First-principles data

BiPtTe [Pmn2_1, orthorhombic] | r²SCAN+rVV10 | density ρ 11.30 g/cm3 | energy relative to the most stable decomposition products 15 meV atom⁻¹ | cohesive energy (E_coh) 4.08 eV atom⁻¹ | total DOS at the Fermi energy 0.51 per eV per atom [lab value: BiPtTe (maslovite, Pa-3): density 11.81 g/cm³]
LaSi3Ta [P6_3/mmc, hexagonal] | DFT-r2SCAN | density ρ 6.92 g/cm3 | energy relative to the most stable decomposition products 15 meV atom⁻¹ | cohesive energy (E_coh) 5.82 eV atom⁻¹ | total DOS at the Fermi energy 0.48 per eV per atom
(011)-oriented BKLi2O3 surface [Pnma, orthorhombic] | r²SCAN+rVV10 | specific surface energy 0.60 J/m^2
rhombohedral La2MnNiO6 [R-3, rhombohedral] | DFT-r2SCAN | density ρ 7.01 g/cm3 | energy relative to the most stable decomposition products -44 meV atom⁻¹ | cohesive energy (E_coh) 6.12 eV atom⁻¹
HfNb2P [Cmcm, orthorhombic] | DFT-r2SCAN | magnetic moment 0.00 Bohr magnetons per atom
SnTe3 [P21/m] | r²SCAN+rVV10 | shear modulus 17 GPa | Young's modulus 40 GPa
AlF6K3 [Fm-3m, cubic] | r²SCAN+rVV10 | formation energy per atom -3.47 eV atom⁻¹ [lab value: AlF6K3 (I41/a): formation enthalpy -795 kcal/mol (298 K)]
CuGaMg2Se4 [I-4, tetragonal], temperature: 600, bands: hse06, carriers: electrons, doping: 19 | strained cells' stresses (r²SCAN) | longitudinal elastic constant supplied to AMSET 88 GPa
F2OTi [P4/mmm, tetragonal] | DFT-r2SCAN | density ρ 3.03 g/cm3 | energy relative to the most stable decomposition products 109 meV atom⁻¹ | cohesive energy (E_coh) 5.78 eV atom⁻¹ [lab value: F2OTi (cubic, Pm-3m): density 3.09 g/cm³ (X-ray diffraction)]
ordered Hg0.25Cd0.75S [P-43m, cubic] | r²SCAN's bands fitted to HSE06's (with spin-orbit coupling) | Eg used (HSE06+SOC) 1.65 eV
In11Se16 [P-4m2] | DFT-r2SCAN | density ρ 5.63 g/cm3 | energy relative to the most stable decomposition products 21 meV atom⁻¹ | cohesive energy (E_coh) 3.15 eV atom⁻¹ | total DOS at the Fermi energy 0.15 per eV per atom
defect chalcopyrite Al2CdTe4 [I-4, tetragonal] | HSEsol | static k value 9.4
Ba2InO [Cmcm, orthorhombic] | r²SCAN+rVV10, for the best-conducting or the mean polarisation (remark: above a zero of ε1 at 2.85 eV that is too damped to count) | first plasmon energy Ep (best-conducting or mean polarisation) 9.00 eV
CrO3Rb2 [C2/c, monoclinic] | r²SCAN+U | shear modulus 25 GPa | Young's modulus 65 GPa
Cu2GeS2Te [Imm2, orthorhombic] | ensemble Monte Carlo (on r²SCAN's valleys corrected by HSE06) (remark: with couplings borrowed from higher states) | electron velocity roll-off from the peak field Ep to 2E_p 15 % | maximum electron drift velocity 1.22 10⁷ cm/s | field required for 90% of maximum electron velocity 17 kV/cm | electron mobility parallel to the electric field (Monte Carlo) 1000 cm2/V·s | electron ⟨E⟩ at 100 kV/cm 0.354 eV | mean electron velocity over the first 50 nm of travel (E = 100 kV/cm) 1.97 10⁷ cm/s
NTi6 [P-31m, trigonal] | DFT-r2SCAN | density ρ 4.65 g/cm3 | energy relative to the most stable decomposition products 22 meV atom⁻¹ | cohesive energy (E_coh) 5.30 eV atom⁻¹ | total DOS at the Fermi energy 0.75 per eV per atom
Cs2PtC2 [P-3m1] | DFT-r2SCAN | magnetic moment 0.00 Bohr magnetons per atom
YAG (Al5O12Y3) [Ia-3d, cubic], temperature: 300 | Boltzmann equation in PBEsol | mean frequency-normalised phonon broadening at 300 K from Boltzmann transport with the PBEsol functional 1.35 %
SrTe5Th2 [P2_1/c, monoclinic], temperature: 300 | Boltzmann equation in r²SCAN+rVV10 | isotropic average of the lattice thermal conductivity tensor at 300 K (Boltzmann transport, r2SCAN meta-GGA) 0.80 W/m-K | lattice thermal conductivity along the least conductive direction at 300 K (dispersion-corrected r2SCAN) 0.68 W/m-K | ratio of the largest to the smallest principal lattice thermal conductivity at 300 K in r2SCAN with van der Waals interactions 1.38 | mean relative phonon linewidth at 300 K (dispersion-corrected r2SCAN) 2.2 % | fraction of the phonon thermal conductivity carried by interband tunneling at 300 K (r2SCAN BTE) 23.09 %
GaS3Si [P-31m, trigonal] | r²SCAN+rVV10 | shear modulus 21 GPa | Young's modulus 54 GPa
ordered ZnTe0.8S0.2 [Imm2, orthorhombic] | r²SCAN+rVV10 | formation energy per atom -0.59 eV atom⁻¹
MgTi4O8 [F-43m] | DFT-r2SCAN | bulk modulus K 143 GPa
KHgSbS3 [C2/c] | DFT-r2SCAN | magnetic moment 0.00 Bohr magnetons per atom
AlMnNi [P6_3/mmc, hexagonal] | DFT-r2SCAN | bulk modulus K 136 GPa